Crystal & Symmetry & Theory & Density of states within about 0.2 eV of the Fermi energy [states/eV per atom] \\
\hline
SrCuAsF & P4/nmm & LDA & 0.379 \\